formula & space group & functional & electron effective mass [m_e] \\
\hline
S7Se3Sn3Zr2 & Cm, no. 8 & HISS & 0.78 \\
SnGeSi2O8 & P1 & r²SCAN & 0.67 \\